Simulation summary

We ran B2GP-PLYP-D3(BJ)//ωB97X-D3(BJ) on e + ClF2 → F + ClF+ + 2e (dissociative ionization, gas phase) (remark: not checked against measurements) and found that its 0 K thermochemical limit for the reaction is 13.20 eV.
When dissociative electron attachment to gas-phase PdOCl yielding Cl⁻ and PdO is calculated with ωB97M-V//ωB97X-D3(BJ) (remark: not checked against measurements), the 0 K thermochemical limit for the reaction is -0.73 eV.
When the gas-phase ion-pair formation e⁻ + MoCl(NMe2) → MoCl⁺ + NMe2⁻ + e⁻ is calculated with PBE0-D3(BJ)//ωB97X-D3(BJ) (remark: not checked against measurements), the 0 K thermochemical limit for the reaction is 10.66 eV.
When the gas-phase dissociative ionization e⁻ + Rh(NH2) → Rh + NH2⁺ + 2 e⁻ is calculated with PBE0-D3(BJ)//ωB97X-D3(BJ) (remark: not checked against measurements; a ground state's spin is unsure; an atom's spin-orbit lowering may be too small), the 0 K thermochemical limit for the reaction is 13.60 eV.